DFT results

Within SevenNet-l3i5 (machine-learned potential), trigonal Al3CuPt (P-3m1) is found to have a frequency of the lowest Γ-point optical mode (negative values denote imaginary frequencies) of 46.56 cm⁻¹. Within DFT (PBEsol), tetragonal SrBaSbCl (P4/mmm) (in the unit cell of BaSrAsCl) is found to have a C33 of 146.4 GPa, a C44 of 8.35 GPa and a Hill-averaged Poisson ratio of 0.314. Within DFT (PBE), BaSrTi2O6 (Pm) (-3% uniaxial strain along [100]) is found to have a longest Ti–X distance (X = first-shell neighbor) of 2.390 Å and a mean ε_trans of 1.381 %. Within DFT (PBE), hexagonal AlHf (P-6m2) is found to have an electronic DOS in a window of about ±0.2 eV centered on the Fermi energy of 1.121 states/eV per atom and an average Fermi velocity of 3.637 10⁵ m/s.